First-principles data

crystal; space group; functional; result
InBi3S6; R3m; r²SCAN+rVV10; "r2SCAN BTE mean free path Λ50 at 50% thermal conductivity accumulation at 300 K 17.9 nm; isotope-pure κph at T = 300 K, averaged over directions (BTE, r2SCAN) 1.38 W/(m K); four-phonon (4ph) share of scattering among the phonons responsible for heat transport at 300 K from the Peierls–Boltzmann equation in r2SCAN 18.2 %; r2SCAN Boltzmann-transport lattice thermal conductivity κl along the best-conducting direction at 300 K 1.80 W/(m K)"
Bi2Sb2S3; R-3m; r²SCAN+rVV10; "r2SCAN BTE mean free path Λ50 at 50% thermal conductivity accumulation at 300 K 16.7 nm; four-phonon (4ph) share of scattering among the phonons responsible for heat transport at 300 K from the Peierls–Boltzmann equation in r2SCAN 15.0 %"
Cu2ZnGeTe3S; Cm; r2SCAN; "r2SCAN BTE mean free path Λ50 at 50% thermal conductivity accumulation at 300 K 105.2 nm; four-phonon (4ph) share of scattering among the phonons responsible for heat transport at 300 K from the Peierls–Boltzmann equation in r2SCAN 12.5 %"
ZrAsS; Immm; r²SCAN+rVV10; "r2SCAN BTE mean free path Λ50 at 50% thermal conductivity accumulation at 300 K 46.8 nm; four-phonon (4ph) share of scattering among the phonons responsible for heat transport at 300 K from the Peierls–Boltzmann equation in r2SCAN 5.8 %"
TiNiF6; R-3; r2SCAN; "r2SCAN BTE mean free path Λ50 at 50% thermal conductivity accumulation at 300 K 14.7 nm; four-phonon (4ph) share of scattering among the phonons responsible for heat transport at 300 K from the Peierls–Boltzmann equation in r2SCAN 13.0 %"
In2PbTe; I-42d; r²SCAN+rVV10; "r2SCAN BTE mean free path Λ50 at 50% thermal conductivity accumulation at 300 K 13.9 nm; four-phonon (4ph) share of scattering among the phonons responsible for heat transport at 300 K from the Peierls–Boltzmann equation in r2SCAN 33.9 %"
SnIn2CdAs4; I-42m; r²SCAN+rVV10; "r2SCAN BTE mean free path Λ50 at 50% thermal conductivity accumulation at 300 K 309.6 nm; four-phonon (4ph) share of scattering among the phonons responsible for heat transport at 300 K from the Peierls–Boltzmann equation in r2SCAN 23.4 %"
AgTe2; Pa-3; r²SCAN+rVV10; "r2SCAN BTE mean free path Λ50 at 50% thermal conductivity accumulation at 300 K 11.5 nm; four-phonon (4ph) share of scattering among the phonons responsible for heat transport at 300 K from the Peierls–Boltzmann equation in r2SCAN 10.5 %"
Ta2SrO6; Pnma; r2SCAN; "r2SCAN BTE mean free path Λ50 at 50% thermal conductivity accumulation at 300 K 17.9 nm; four-phonon (4ph) share of scattering among the phonons responsible for heat transport at 300 K from the Peierls–Boltzmann equation in r2SCAN 5.5 %"
Sn2TiO6; P-421m; r2SCAN; "r2SCAN BTE mean free path Λ50 at 50% thermal conductivity accumulation at 300 K 29.8 nm; isotope-pure κph at T = 300 K, averaged over directions (BTE, r2SCAN) 7.16 W/(m K); four-phonon (4ph) share of scattering among the phonons responsible for heat transport at 300 K from the Peierls–Boltzmann equation in r2SCAN 14.3 %"
Er3B5O12; Pmna; r2SCAN; "r2SCAN BTE mean free path Λ50 at 50% thermal conductivity accumulation at 300 K 85.2 nm; isotope-pure κph at T = 300 K, averaged over directions (BTE, r2SCAN) 7.91 W/(m K); four-phonon (4ph) share of scattering among the phonons responsible for heat transport at 300 K from the Peierls–Boltzmann equation in r2SCAN 4.9 %"
Mg2AlCr3S8; R-3m; r2SCAN; "r2SCAN BTE mean free path Λ50 at 50% thermal conductivity accumulation at 300 K 140.7 nm; four-phonon (4ph) share of scattering among the phonons responsible for heat transport at 300 K from the Peierls–Boltzmann equation in r2SCAN 4.0 %; lattice thermal conductivity enhancement on isotopic purification at 300 K (r2SCAN) 1.62 %"
stannite-type ZnCu2GeSe4; -; r2SCAN; "r2SCAN BTE mean free path Λ50 at 50% thermal conductivity accumulation at 300 K 164.9 nm; four-phonon (4ph) share of scattering among the phonons responsible for heat transport at 300 K from the Peierls–Boltzmann equation in r2SCAN 15.0 %"
SnCdCu2Te2Se2; Fmm2; r²SCAN+rVV10; "r2SCAN BTE mean free path Λ50 at 50% thermal conductivity accumulation at 300 K 105.5 nm; four-phonon (4ph) share of scattering among the phonons responsible for heat transport at 300 K from the Peierls–Boltzmann equation in r2SCAN 18.3 %"
WMnO4; P2/c; r2SCAN; "r2SCAN BTE mean free path Λ50 at 50% thermal conductivity accumulation at 300 K 21.6 nm; four-phonon (4ph) share of scattering among the phonons responsible for heat transport at 300 K from the Peierls–Boltzmann equation in r2SCAN 4.7 %"
RuAs4; C2/m; r2SCAN; "r2SCAN BTE mean free path Λ50 at 50% thermal conductivity accumulation at 300 K 79.8 nm; four-phonon (4ph) share of scattering among the phonons responsible for heat transport at 300 K from the Peierls–Boltzmann equation in r2SCAN 4.2 %"